| Crystal | Symmetry | Case | Theory | Remark | Result |
|---|---|---|---|---|---|
| gaseous Cr(C2H4)(CO)4 | - | name: tetracarbonyl(ethylene)chromium | PBE0-D3(BJ)//ωB97X-D3(BJ) | not checked against measurements | vertical IP 7.83 eV; vertical electron affinity 1.31 eV; adiabatic electron affinity 1.64 eV; VDE of the anion 2.33 eV |
| monoclinic ZrO2 | - | Ta_Zr–Sr_Zr center, charge 0, spin 1/2, about C1 symmetry, nucleus: Zr with 7 O at 2.04 to 2.31 Å, 3.91 Å from the atom with the most spin | DD-PBE0 on HSE06 geometries | this charge is never the stable one | local spin population from Voronoi analysis 0.006 electrons |
| rutile SnO2 | P42/mnm | Ga_Sn center, net spin 1 μB at charge 0 and 0 μB at charge -1 | HSE06 | - | (1-/0) charge transition level above the VBM 0.69 eV; (1-/0) charge transition level below the CBM 2.17 eV |
| subsurface interstitial F under the Mo(111) surface | - | the most weakly bound atom of an adsorbed layer of 5.8 F atoms/nm² (3 per cell), with the others left on the surface, most stable site up to 2.15 Å deep | r²SCAN+rVV10 on rescaled rev-vdW-DF2 geometries | the same calculation in rev-vdW-DF2 missed its lab check on pure metals; reference state: metastable, as a structure with another adatom moved lies lower | relative energy (on-surface fluorine taken as zero) 5.57 eV |
| a-In–Ga–Zn–O with cation ratio In:Ga:Zn = 3:2:1 | - | In atom (with a share of the trapped electrons; neighbours O at 2.18, 2.18, 2.18 and 2.31 Å; nearest metal In at 2.84 Å; 3.67 Å from the defect) at an O vacancy holding one H (charge -1; as H on metal; the missing O was bonded to 1 In, 1 Ga and 1 Zn; nearest metals Zn at 1.9 Å, Ga at 1.9 Å, In at 2.2 Å, Ga at 3.2 Å and In at 3.7 Å) | r²SCAN | not checked against measurements; a learned potential made the glass; metals trap two of the electrons, and in HSE06 such forms are almost never as stable as charge +1; without the cell's charged background, about 0.2 eV higher per unit of positive charge; with the core hole its sign may differ | In 1s XPS binding energy shift (initial-state approximation) referenced to the mean of all In sites in the defect-free film 0.47 eV; In 1s binding energy shift in the initial-state approximation, relative to the same atom without the defect 0.43 eV |
| the transition state of the gas-phase ligand exchange Ru(CH2CHCH2)2(cod) + SiH3N(CH3)2 → Ru(CH2CHCH2)(N(CH3)2)(cod) + SiH3CH2CHCH2 | - | singlet path; cod: 1,5-cyclooctadiene | ωB97X-D3(BJ) | - | incipient Si–C bond distance 2.07 Å; forming-bond Si-C Mayer BO 0.71 |
| o-HfO2 | Pca21 | N_O–N_O center, charge +3, spin 1/2, on the O site with 3 Hf at a mean 2.10 Å and the O site with 4 Hf at a mean 2.18 Å, about C1 symmetry, nucleus: N with 1 N at 1.17 Å and 2 Hf at 2.21 to 2.24 Å, part of the defect, 1.17 Å from the atom with the most spin | r²SCAN on HSE06 geometries | the electron may be partly the host's own | ¹⁴N NQCC 4.49 MHz; local spin population from Voronoi analysis 0.306 electrons |
| a-In–Ga–Zn–O with cation ratio In:Ga:Zn = 2:1:2 | - | Ga atom (bonded to 4 O; 2.80 Å from the defect) at an O vacancy (charge +2; the missing O was bonded to 1 In, 1 Ga and 1 Zn; nearest metals Zn at 2.7 Å, Zn at 2.7 Å, Ga at 2.8 Å, In at 3.1 Å and Ga at 3.6 Å) | HSE06 on r²SCAN geometries | such values missed their lab check; a learned potential made the glass; includes a lasting rearrangement of the glass; the sign means little, as η is near 1 | ⁷¹Ga C_Q -26.9 MHz |
| [Ge(C2O4)(H2O)] species in an aqueous medium | - | distorted trigonal pyramidal, singlet, ligand bound by 2 carboxyl O; ligand, in any protonation state: oxalate | ωB97M-V/SMD//B3LYP-D4 with no outer waters | - | E(HOMO) -10.314 eV; orbital energy of the possibly diffuse LUMO 0.405 eV; ΔG_solv (implicit solvent) -140.9 kJ/mol; electric dipole moment (μ) 14.00 D |
| clean Ir(111) surface | - | gain peak (mostly the antisymmetric deformation of CH3 bonded to N; the lower in wavenumber of 2 such) in the infrared difference spectrum (after less before, reacting groups only, field normal to the surface, 20 cm-1 line width) of the step Ti(NMe2)4 → Ti(NMe2)3* + NMe2*, 1.0 nm² cell | r²SCAN+rVV10 | not checked against measurements; the product may have lower forms | gain in integrated IR intensity per cell, taken as that of one line of matching height 3.2 km/mol |
| GaN | - | Mn_Ga–Li_Ga center, charge 0, Cs symmetry, local vibrational mode: the 4th highest of 7, in a phonon gap | r²SCAN | its lab check passed, but had no case like this | ν_harm 425 cm⁻¹; ω_harm (⁶Li substituted for ⁷Li at the defect Li) 433 cm⁻¹ |
| amorphous In2O3 | - | O atom (bonded to 4 In; 2.79 Å from the defect) at interstitial H (charge -1; as H on metal; nearest metals In at 2.0 Å, In at 2.1 Å, In at 2.4 Å, In at 2.8 Å and In at 3.3 Å) | LAK on r²SCAN geometries | such values missed their lab check; a learned potential made the glass; usually not the lowest form at this charge | ¹⁷O quadrupole coupling constant (C_Q) 1.30 MHz |